First-principles data

- uncovered (110) face of molybdenum, N atom (bonded to 2 C and Ti, and to Mo of the surface; one of 3 alike) of intact adsorbed Ti(NMe2)4, adsorption density 0.89 nm⁻²: r2SCAN ΔSCF on r2SCAN+rVV10 geometries (remark: its lab check passed, but had no case like this) N 1s core-level binding energy (CLBE, Fermi-level reference, aligned to one measured peak) 398.64 eV
- am-SiO2 with a surface concentration of 4.1 Si-CH3 moieties per nm², N atom (in F2N; bonded to 2 F, and to C of the surface) of reacted NF3 (split into CH3F2N (with CH3 from the slab, with no bond to the surface) and F (on Si)), adsorption density 0.69 nm⁻²: r2SCAN ΔSCF on r2SCAN+rVV10 geometries (remark: its lab check passed, but had no case like this; one small patch, and a learned potential made the glass; other products may be lower) nitrogen 1s ionisation energy referred to the adsorbate-free surface's vacuum level after calibration against a single measured line 409.81 eV
- amorphous ZrO2 between TiN(001) electrodes with 5.2 more O per nm², mean line of the regular N atoms inside the electrode in a stack: PBEsol ΔSCF on r2SCAN geometries (remark: one small model of the interface) N 1s core-electron binding energy (CEBE) from the Fermi level, with one-line calibration to experiment 397.49 eV
- am-InGaZnO4 with a surface OH concentration of 6.9 per nm², N atom (bonded to 2 C and Ti; accepting an H bond from O; one of 3 alike) of intact adsorbed Ti(NMe2)4, adsorption density 0.86 nm⁻²: r2SCAN ΔSCF on r2SCAN+rVV10 geometries (remark: its lab check passed, but had no case like this; one small patch, and a learned potential made the glass; the surface is metastable, as it has a lower form) nitrogen 1s ionisation energy referred to the adsorbate-free surface's vacuum level after calibration against a single measured line 402.48 eV
- TiN(111) slab capped by a complete O plane in place of the next N plane, with one O–H bond per three capping O atoms, N atom (in C6H18HfN3; bonded to 2 C and Hf; one of 3 alike) of the adsorbed product of the step O-H* + Hf(NMe2)4 → O-Hf(NMe2)3* + HNMe2, adsorption density 1.08 nm⁻²: RPBE ΔSCF on r2SCAN+rVV10 geometries (remark: its lab check passed, but had no case like this; an idealized termination; the product may have lower forms; the hole is probably overscreened in this small cell) N 1s core-level binding energy (CLBE, Fermi-level reference, aligned to one measured peak) 398.76 eV, ΔE_B(N 1s) relative to the substrate line 1.54 eV
- Si(100)-(2×1) with two H atoms per dimer, one at each end, N atom (in C6H18N3Sn; bonded to 2 C and Sn; one of 3 alike) of the adsorbed product of the step Si-H* + Sn(NMe2)4 → Si-Sn(NMe2)3* + HNMe2, adsorption density 0.85 nm⁻²: r2SCAN ΔSCF on r2SCAN+rVV10 geometries (remark: its lab check passed, but had no case like this; the product may have lower forms) nitrogen 1s ionisation energy referred to the adsorbate-free surface's vacuum level after calibration against a single measured line 402.05 eV
- hydroxylated (-111) surface of monoclinic HfO2 with 2.3 terminal and 2.3 bridging OH groups per nm², N atom (bonded to 2 C and Zr, and to Hf of the surface) of intact adsorbed ZrCp(NMe2)3, adsorption density 0.76 nm⁻²: PBEsol ΔSCF on r2SCAN+rVV10 geometries (remark: its lab check passed, but had no case like this) nitrogen 1s ionisation energy referred to the adsorbate-free surface's vacuum level after calibration against a single measured line 403.22 eV
- NH2/NH-terminated β-Si3N4(10-10) with 4.5 NH2 nm⁻² and 4.5 NH nm⁻², surface N atom (bonded to 2 H and Si, and to Hf of the adsorbate; donating an H bond to Cl, donating an H bond to N; level with the adsorbate-free surface's top heavy atom; one of 2 alike) beside intact adsorbed HfCl4, adsorption density 0.76 nm⁻²: r2SCAN ΔSCF on r2SCAN+rVV10 geometries (remark: its lab check passed, but had no case like this) nitrogen 1s ionisation energy referred to the adsorbate-free surface's vacuum level after calibration against a single measured line 402.73 eV, ΔE_B(N 1s) relative to the substrate line 1.38 eV, initial-state term of ΔE_B(N 1s) relative to the substrate line 0.79 eV, final-state term of ΔE_B(N 1s) relative to the substrate peak 0.59 eV
- bare CoSi2(111), ending in a Si-Co-Si trilayer, N atom (bonded to H, C and Si) of intact adsorbed SiH2(NHtBu)2, coverage 0.91 per nm²: RPBE ΔSCF on r2SCAN+rVV10 geometries (remark: its lab check passed, but had no case like this; at best metastable, as a reacted form is lower) N 1s core-level binding energy (CLBE, Fermi-level reference, aligned to one measured peak) 398.15 eV
- H/Ru(0001) (1 ML, fcc hollow), N atom (in NH3; bonded to 3 H, and to Ru of the surface) of reacted NH2 (turned into NH3 (with H from the slab, on Ru)), adsorption density 0.99 nm⁻²: RPBE ΔSCF on r2SCAN+rVV10 geometries (remark: other products may be lower) N 1s core-level binding energy (CLBE, Fermi-level reference, aligned to one measured peak) 399.95 eV
- hexagonal La2O3 with a bare (0001) surface, N atom (in C2H6N; bonded to 2 C, and to 2 La of the surface) of the adsorbed product of the step SiMe3(NMe2) → SiMe3* + NMe2*, adsorption density 0.83 nm⁻²: PBEsol ΔSCF on r2SCAN+rVV10 geometries (remark: its lab check passed, but had no case like this; the product may have lower forms; a little less sure, as it converged slowly) nitrogen 1s ionisation energy referred to the adsorbate-free surface's vacuum level after calibration against a single measured line 401.81 eV
- non-crystalline Al2O3 layer over a non-crystalline InGaZn4O7 underlayer, added N atom (bonded to 1 H at 1.02 Å and 3 Zn at 1.94 to 2.03 Å; 2.0 Å into the amorphous InGaZn4O7 from the interface) at N on O's site with added H (charge 0; 1.7 Å into the amorphous InGaZn4O7 from the interface) in a stack: r2SCAN ΔSCF on HSE06 geometries (remark: atoms' shifts narrowly missed their lab check; one small model of the interface; a lower structure may be missing) N 1s binding energy relative to the valence band maximum of amorphous InGaZn4O7, calibrated to one measured peak 395.68 eV